First-principles data

## reaction Pt(CH3)2(CO)2* + H* → Pt(CH3)(CO)2* + CH4* on Si-terminated PtSi(011) (axes b < a < c) precovered with 2.5 H per nm², lateral cell area: 1.58 nm²
harmonic transition-state theory on optB88-vdW//rev-vdW-DF2 results
remark: the same calculation in rev-vdW-DF2 missed its lab check on clean surfaces' barriers; it may split as it lands; may be too fast, as any rise to the separated fragments isn't counted
log10 of the forward rate constant in s⁻¹ (200 °C, per site at unit coverages): 0.2
log10 of the forward rate constant in s⁻¹ (300 °C, per site at unit coverages): 2.5
log10 of the forward rate constant in s⁻¹ (400 °C, per site at unit coverages): 4.1

## reaction Co(acac)2* → Co(acac)* + acac* on Co/Si-terminated CoSi(100) precovered with 20.5 Co per nm², 1.56 nm² cell, acac: acetylacetonate
harmonic transition-state theory on optB88-vdW//rev-vdW-DF2 results
remark: the same calculation in rev-vdW-DF2 missed its lab check on clean surfaces' barriers; only an estimate, as no saddle converged; may be too fast, as any rise to the separated fragments isn't counted
log10 of the forward rate constant in s⁻¹ (200 °C): -2.3
log10 of the forward rate constant in s⁻¹ (300 °C): 0.3
log10 of the forward rate constant in s⁻¹ (400 °C): 2.2
log10 of the reaction probability per collision from the gas (300 °C): 0.0

## CCCHCHCC(a) → CCHCHCC(a) + C(a) on the iridium (100) surface
harmonic transition-state theory on RPBE//rev-vdW-DF2 results
log10 of the forward rate constant in s⁻¹ (200 °C): -1.4
log10 of the forward rate constant in s⁻¹ (300 °C): 1.1
log10 of the forward rate constant in s⁻¹ (400 °C): 2.9
log10 of the backward rate constant in s⁻¹ (300 °C, per site at unit coverages): 0.5

## reaction Hf(NH$_{2}$)F$_{2}$* + H* → Hf(NH$_{2}$)F* + HF* on the Hf/N-terminated HfN(100) surface
harmonic transition-state theory on RPBE//rev-vdW-DF2 results
remark: freeing the products takes more than this barrier; only an estimate, as no saddle converged; a reactant or product has no intact minimum
log10 of the forward rate constant in s⁻¹ (200 °C, per site at unit coverages): -17.4
log10 of the forward rate constant in s⁻¹ (300 °C, per site at unit coverages): -12.2
log10 of the forward rate constant in s⁻¹ (400 °C, per site at unit coverages): -8.5

## elementary step MoOCl$_{4}$* → MoOCl$_{3}$* + Cl* on tetragonal MoSi$_{2}$(112) (Si termination) with CH$_{3}$ pre-adsorbed at 6.5 per nm², lateral cell area: 1.24 nm²
harmonic transition-state theory on optB88-vdW//rev-vdW-DF2 results
remark: the same calculation in rev-vdW-DF2 missed its lab check on clean surfaces' barriers; the surface itself rearranges; the layer rearranges into a higher form than its reference, and a lower one may exist; an adsorbed state may be short-lived; the layer has a lower arrangement that the search missed; the barrier may be too high, as the path starts above the reactants' lowest state; may include a further rebuilding of the surface; may be too fast, as any rise to the separated fragments isn't counted
log10 of the forward rate constant in s⁻¹ (200 °C): 5.6
log10 of the forward rate constant in s⁻¹ (300 °C): 6.8
log10 of the forward rate constant in s⁻¹ (400 °C): 7.6

## reaction Ru(chd)(CO)3* → Ru(cyclo[CH2CHCHCHCHCH])(CO)3* + H* on Ru(10-15) precovered with 5.9 O per nm², 1.69 nm² cell, chd: 1,3-cyclohexadiene
harmonic transition-state theory on rev-vdW-DF2 results
remark: this method missed its lab check on clean surfaces' barriers; a ligand is bound by another atom than usual; the layer rearranges into a higher form than its reference, and a lower one may exist; an adsorbed state may be short-lived; the search may have missed a lower arrangement of the layer; may be too fast, as any rise to the separated fragments isn't counted
log10 of the forward rate constant in s⁻¹ (200 °C): 2.3
log10 of the forward rate constant in s⁻¹ (300 °C): 4.3
log10 of the forward rate constant in s⁻¹ (400 °C): 5.6

## NbCl$_{5}$* dissociation into NbCl$_{4}$* and Cl* on Si-terminated NbSi$_{2}$(10-12) with 9.8 preadsorbed H atoms per nm², lateral cell area: 1.53 nm²
harmonic transition-state theory on RPBE//rev-vdW-DF2 results
remark: the surface itself rearranges; the layer rearranges into a higher form than its reference, and a lower one may exist; may be too fast, as any rise to the separated fragments isn't counted; the reactant is unbound in this method, so this means little
log10 of the forward rate constant in s⁻¹ (200 °C): 10.8
log10 of the forward rate constant in s⁻¹ (300 °C): 11.2
log10 of the forward rate constant in s⁻¹ (400 °C): 11.4

## SiH$_{2}$Cl$_{2}$* dissociation into SiHCl$_{2}$* and H* on Si-terminated TaSi$_{2}$(10-12) with 7.9 preadsorbed Br atoms per nm², lateral cell area: 1.53 nm²
harmonic transition-state theory on rev-vdW-DF2 results
remark: this method missed its lab check on clean surfaces' barriers; the surface itself rearranges; an adsorbed state may be short-lived; it may split as it lands; the layer has a lower arrangement that the search missed; the layer rearranges into a higher form than its reference, and a lower one may exist; may include a further rebuilding of the surface; the barrier may be far too high, as the top wasn't joined to the reactant; no saddle, as the path falls straight to the products
log10 of the forward rate constant in s⁻¹ (200 °C): -5.4
log10 of the forward rate constant in s⁻¹ (300 °C): -2.7
log10 of the forward rate constant in s⁻¹ (400 °C): -0.7

## reaction of a surface-bound acac ligand with one O adatom yielding surface-bound CH$_{3}$C(O)CHC(CH$_{2}$)O and OH on the (100) face of Rh, acac: acetylacetonate
harmonic transition-state theory on optB88-vdW//rev-vdW-DF2 results
remark: the same calculation in rev-vdW-DF2 missed its lab check on barriers
log10 of the forward rate constant in s⁻¹ (200 °C, per site at unit coverages): 4.2
log10 of the forward rate constant in s⁻¹ (300 °C, per site at unit coverages): 5.6
log10 of the forward rate constant in s⁻¹ (400 °C, per site at unit coverages): 6.6
log10 of the backward rate constant in s⁻¹ (300 °C, per site at unit coverages): 3.4

## cyclo[CH(O)CHCHCHCH]* → C5H5* + O* on the Pt(111) surface
harmonic transition-state theory on r²SCAN+rVV10//rev-vdW-DF2 results
remark: the same calculation in rev-vdW-DF2 missed its lab check on barriers
log10 of the forward rate constant in s⁻¹ (200 °C): 2.3
log10 of the forward rate constant in s⁻¹ (300 °C): 4.3
log10 of the forward rate constant in s⁻¹ (400 °C): 5.7
log10 of the backward rate constant in s⁻¹ (300 °C, per site at unit coverages): 1.0

## the reaction SiH3I* → SiH3* + I* on Si/Ti-terminated C54-TiSi2(131) (axes a < b < c)
harmonic transition-state theory on optB88-vdW//rev-vdW-DF2 results
remark: the same calculation in rev-vdW-DF2 missed its lab check on barriers; it probably has a faster way to split; no saddle, as the path falls straight to the products
log10 of the forward rate constant in s⁻¹ (200 °C): 13.0
log10 of the forward rate constant in s⁻¹ (300 °C): 13.1
log10 of the forward rate constant in s⁻¹ (400 °C): 13.1
log10 of the backward rate constant in s⁻¹ (300 °C, per site at unit coverages): 3.6
log10 of the reaction probability per collision from the gas (300 °C): 0.0

## the reaction CH* → C* + H* on Si-terminated tetragonal WSi2(112) precovered with 12.1 O per nm², 1.24 nm² cell
harmonic transition-state theory on r²SCAN+rVV10//rev-vdW-DF2 results
remark: the same calculation in rev-vdW-DF2 missed its lab check on clean surfaces' barriers; the surface itself rearranges; the layer rearranges into a higher form than its reference, and a lower one may exist; may include a further rebuilding of the surface
log10 of the forward rate constant in s⁻¹ (200 °C): 5.2
log10 of the forward rate constant in s⁻¹ (300 °C): 6.6
log10 of the forward rate constant in s⁻¹ (400 °C): 7.6
log10 of the backward rate constant in s⁻¹ (300 °C, per site at unit coverages): 9.5

## loss of the CH$_{3}$CH(CH$_{3}$)NC(CH$_{3}$)NC(CH$_{3}$)CH$_{3}$ ligand from Ni(CH$_{3}$CH(CH$_{3}$)NC(CH$_{3}$)NC(CH$_{3}$)CH$_{3}$)* to give Ni* + CH$_{3}$CH(CH$_{3}$)NC(CH$_{3}$)NC(CH$_{3}$)CH$_{3}$* on the Al termination of Ni$_{2}$Al$_{3}$(10-11)
harmonic transition-state theory on optB88-vdW//rev-vdW-DF2 results
remark: the same calculation in rev-vdW-DF2 missed its lab check on barriers; the barrier may be far too high, as the top wasn't joined to the reactant; no saddle, as the path falls straight to the products
log10 of the forward rate constant in s⁻¹ (200 °C): 9.6
log10 of the forward rate constant in s⁻¹ (300 °C): 10.0
log10 of the forward rate constant in s⁻¹ (400 °C): 10.3
log10 of the backward rate constant in s⁻¹ (300 °C, per site at unit coverages): 9.0

## reaction AlH(CH3)2* → AlH(CH3)* + CH3* on Al-terminated γ-TiAl(110) precovered with 7.3 I per nm², lateral cell area: 1.37 nm²
harmonic transition-state theory on optB88-vdW//rev-vdW-DF2 results
remark: the same calculation in rev-vdW-DF2 missed its lab check on clean surfaces' barriers; the surface itself rearranges; the layer rearranges into a lower form than its reference; an adsorbed state may be short-lived; the layer has a lower arrangement that the search missed; the barrier may be too high, as the path starts above the reactants' lowest state; counts from the reactant's rearranged layer; the top may be too high, as its layer is in a higher form than the reactant's; the search may have missed a lower arrangement of the layer; may include a further rebuilding of the surface; no saddle was found on the path
log10 of the forward rate constant in s⁻¹ (200 °C): -2.4
log10 of the forward rate constant in s⁻¹ (300 °C): 0.4
log10 of the forward rate constant in s⁻¹ (400 °C): 2.4

## reaction Cu(Me-amd)* → Cu* + Me-amd* on Al-terminated θ-CuAl2(001) precovered with 6.8 CH3 per nm², 1.46 nm² cell, Me-amd: N,N'-dimethylacetamidinate
harmonic transition-state theory on RPBE//rev-vdW-DF2 results
remark: the surface itself rearranges; the layer rearranges into a higher form than its reference, and a lower one may exist; the saddle has no imaginary mode on a rigid slab; may be too fast, as any rise to the separated fragments isn't counted
log10 of the forward rate constant in s⁻¹ (200 °C): 6.0
log10 of the forward rate constant in s⁻¹ (300 °C): 7.0
log10 of the forward rate constant in s⁻¹ (400 °C): 7.8

## formation of Mo(HBr)(NH$_{2}$)Br$_{2}$* from Mo(NH$_{3}$)Br$_{3}$* on the Mo/N-terminated (001) surface of β-Mo$_{2}$N
harmonic transition-state theory on rev-vdW-DF2 results
remark: this method missed its lab check on barriers; the barrier may be too low, as DFT didn't follow the whole path; the barrier may be far too high, as the path may not begin at the reactant's lowest pose
log10 of the forward rate constant in s⁻¹ (200 °C): -5.7
log10 of the forward rate constant in s⁻¹ (300 °C): -2.4
log10 of the forward rate constant in s⁻¹ (400 °C): 0.0
log10 of the backward rate constant in s⁻¹ (300 °C): 6.7

## SiH$_{3}$CH$_{3}$* → CH$_{3}$* + SiH$_{3}$* over NiSi(111) terminated by Ni and Si, Cl precoverage 6.9 nm⁻², lateral cell area: 1.16 nm²
harmonic transition-state theory on RPBE//rev-vdW-DF2 results
remark: the barrier may be too high, as the path starts above the reactants' lowest state; the saddle has no imaginary mode on a rigid slab; the layer rearranges into a higher form than its reference, and a lower one may exist; the reactant is unbound in this method, so this means little
log10 of the forward rate constant in s⁻¹ (200 °C): -14.4
log10 of the forward rate constant in s⁻¹ (300 °C): -9.9
log10 of the forward rate constant in s⁻¹ (400 °C): -6.8

## the reaction CCHCHCHC* → CHCHCHC* + C* on Ru/Si-terminated CsCl-type RuSi(110) precovered with 14.4 Si per nm², 0.97 nm² cell
harmonic transition-state theory on optB88-vdW//rev-vdW-DF2 results
remark: the same calculation in rev-vdW-DF2 missed its lab check on clean surfaces' barriers; the surface itself rearranges; the barrier may be too high, as the path starts above the reactants' lowest state; the layer rearranges into a higher form than its reference, and a lower one may exist
log10 of the forward rate constant in s⁻¹ (200 °C): -4.1
log10 of the forward rate constant in s⁻¹ (300 °C): -1.1
log10 of the forward rate constant in s⁻¹ (400 °C): 1.0
log10 of the backward rate constant in s⁻¹ (300 °C, per site at unit coverages): 2.4

## the reaction Al(C2H5)3* → Al(C2H5)2* + C2H5* on Al-terminated RuAl(100) precovered with 1.9 dmbd per nm², 1.61 nm² cell, dmbd: 2,3-dimethylbutadiene
harmonic transition-state theory on optB88-vdW//rev-vdW-DF2 results
remark: the same calculation in rev-vdW-DF2 missed its lab check on clean surfaces' barriers; the layer rearranges into a higher form than its reference, and a lower one may exist; may be too fast, as any rise to the separated fragments isn't counted
log10 of the forward rate constant in s⁻¹ (200 °C): -1.4
log10 of the forward rate constant in s⁻¹ (300 °C): 1.3
log10 of the forward rate constant in s⁻¹ (400 °C): 3.1
log10 of the reaction probability per collision from the gas (300 °C, if the layer doesn't block it): -10.9

## reaction SiH$_{3}$Cl* → SiH$_{2}$Cl* + H* on Si-terminated Mo$_{3}$Si(110) precovered with 3.0 CO per nm², lateral cell area: 1.35 nm²
harmonic transition-state theory on RPBE//rev-vdW-DF2 results
log10 of the forward rate constant in s⁻¹ (200 °C): 10.5
log10 of the forward rate constant in s⁻¹ (300 °C): 11.0
log10 of the forward rate constant in s⁻¹ (400 °C): 11.4
log10 of the reaction probability per collision from the gas (300 °C, if the layer doesn't block it): -0.1

## reaction ZrCp2Cl2* + AlCl3* → ZrCp2Cl* + AlCl4* on Al-terminated D023-ZrAl3(110)
harmonic transition-state theory on r²SCAN+rVV10//rev-vdW-DF2 results
remark: the same calculation in rev-vdW-DF2 missed its lab check on barriers; a lower minimum lies just before the saddle; only an estimate, as no saddle converged; further bonds break past the saddle
log10 of the forward rate constant in s⁻¹ (200 °C, per site at unit coverages): 7.8
log10 of the forward rate constant in s⁻¹ (300 °C, per site at unit coverages): 8.6
log10 of the forward rate constant in s⁻¹ (400 °C, per site at unit coverages): 9.1

## reaction SiH3CH3* → CH3* + SiH3* on Si-terminated CoSi2(111) precovered with 3.4 acac per nm², 1.49 nm² cell, acac: acetylacetonate
harmonic transition-state theory on rev-vdW-DF2 results
remark: this method missed its lab check on clean surfaces' barriers; the surface itself rearranges; the layer has a lower arrangement that the search missed; the layer rearranges into a higher form than its reference, and a lower one may exist; the barrier may be too low, as DFT didn't follow the whole path
log10 of the forward rate constant in s⁻¹ (200 °C): -5.6
log10 of the forward rate constant in s⁻¹ (300 °C): -2.5
log10 of the forward rate constant in s⁻¹ (400 °C): -0.4

## CHNC* dissociation into CH* + CN* on ScSi(010) with a mixed Sc/Si termination (c < a < b)
harmonic transition-state theory on RPBE//rev-vdW-DF2 results
log10 of the forward rate constant in s⁻¹ (200 °C): 4.4
log10 of the forward rate constant in s⁻¹ (300 °C): 5.9
log10 of the forward rate constant in s⁻¹ (400 °C): 7.0
log10 of the backward rate constant in s⁻¹ (300 °C, per site at unit coverages): -5.4

## acac loss from adsorbed MoO(acac), giving MoO* + acac*, on Mo(321), acac: acetylacetonate
harmonic transition-state theory on r²SCAN+rVV10//rev-vdW-DF2 results
remark: the same calculation in rev-vdW-DF2 missed its lab check on barriers
log10 of the forward rate constant in s⁻¹ (200 °C): 4.9
log10 of the forward rate constant in s⁻¹ (300 °C): 6.4
log10 of the forward rate constant in s⁻¹ (400 °C): 7.4
log10 of the backward rate constant in s⁻¹ (300 °C, per site at unit coverages): 8.6

## CHCHCHC* → CHCHCC* + H* on η2-CuAl(001) (Al/Cu-terminated, axis convention b < c < a)
harmonic transition-state theory on r²SCAN+rVV10//rev-vdW-DF2 results
remark: the same calculation in rev-vdW-DF2 missed its lab check on barriers
log10 of the forward rate constant in s⁻¹ (200 °C): -4.1
log10 of the forward rate constant in s⁻¹ (300 °C): -1.2
log10 of the forward rate constant in s⁻¹ (400 °C): 0.9
log10 of the backward rate constant in s⁻¹ (300 °C, per site at unit coverages): 4.4

## reaction Al(Me-amd)I2* → Al(Me-amd)I* + I* on Al-terminated NiAl(100), Me-amd: N,N'-dimethylacetamidinate
harmonic transition-state theory on optB88-vdW//rev-vdW-DF2 results
remark: the same calculation in rev-vdW-DF2 missed its lab check on barriers; a bond is so stretched that an adsorbate may be little more than its pieces; close to its periodic image, so may depend on the cell's size; no saddle was found on the path
log10 of the forward rate constant in s⁻¹ (200 °C): 10.9
log10 of the forward rate constant in s⁻¹ (300 °C): 11.4
log10 of the forward rate constant in s⁻¹ (400 °C): 11.7

## F elimination from adsorbed SiF$_{4}$ to adsorbed SiF$_{3}$ on Si-terminated IrSi(011) (lattice axes b < a < c) carrying 5.1 Cl/nm², lateral cell area: 1.57 nm²
harmonic transition-state theory on r²SCAN+rVV10//rev-vdW-DF2 results
remark: the same calculation in rev-vdW-DF2 missed its lab check on clean surfaces' barriers; the layer rearranges into a higher form than its reference, and a lower one may exist
log10 of the forward rate constant in s⁻¹ (200 °C): -2.6
log10 of the forward rate constant in s⁻¹ (300 °C): -0.2
log10 of the forward rate constant in s⁻¹ (400 °C): 1.5
log10 of the backward rate constant in s⁻¹ (300 °C, per site at unit coverages): 1.0
log10 of the reaction probability per collision from the gas (300 °C, if the layer doesn't block it): -13.0